First-principles data

Formula & Case & Functional & Remark & Adsorbate-induced vacuum level shift relative to the adsorbate-free surface [eV] \\
\hline
OH/H-terminated Si(100)-(2×1) (one of each per dimer, all OH on the same side of the dimer row) & intact adsorbed TiI4, 0.85 nm⁻² coverage & r²SCAN on r²SCAN+rVV10 geometries & the surface is metastable, as it has a lower form & 0.70 \\
β-Si3N4(10-10) with 4.5 NH2 and 4.5 NH per nm² & reacted HBr (split into Br (with no bond to the surface) and H (on N)), coverage 0.76 per nm² & r²SCAN on r²SCAN+rVV10 geometries & other products may be lower & 0.51 \\
aminated monoclinic HfO2(001), with 3.8 bridging NH2 and 3.8 bridging OH per nm² & intact adsorbed BCl3, coverage 0.95 per nm² & r²SCAN on r²SCAN+rVV10 geometries & the surface is metastable, as it has a lower form & 1.16 \\
bare Cu2O(111) & intact adsorbed MeOH, coverage 0.81 per nm² & r²SCAN on r²SCAN+rVV10 geometries & another termination may be more stable; the surface is metastable, as it has a lower form; includes a rearrangement of the slab & -0.72 \\
bare α-quartz SiO2(0001), closed by siloxane bridges & adsorbed product of the step HfCl4 → HfCl3* + Cl*, coverage 0.70 per nm² & r²SCAN on r²SCAN+rVV10 geometries & the product may have lower forms & 0.66 \\
(0001) face of hexagonal-phase La$_{2}$O$_{3}$ after hydroxylation, with OH at an areal density of 10.0 nm⁻² & adsorbed product of the step O-Hf(NEtMe)3* + H2O → O-Hf(NEtMe)2(OH)* + HNEtMe (earlier: Hf(NEtMe)4 binds at O-H and loses NEtMe as HNEtMe), 0.83 nm⁻² coverage & r²SCAN on r²SCAN+rVV10 geometries & one of several forms of this termination; the surface is metastable, as it has a lower form; the product may have lower forms & 0.62 \\
hydroxylated (0001) slab of wurtzite ZnO (bridging OH: 5.6 nm⁻²) & reacted H2O2 (split into HO2 (on Zn) and H (on O)), 0.92 nm⁻² coverage & r²SCAN on r²SCAN+rVV10 geometries & the slab has an unscreened polarization field; other products may be lower & 1.41 \\
bare (11$\bar{2}$0) face of 4H-SiC & reacted BCl3 (split into BCl2 (on C and Si) and Cl (on Si)), 0.93 nm⁻² coverage & r²SCAN on r²SCAN+rVV10 geometries & other products may be lower & -0.27 \\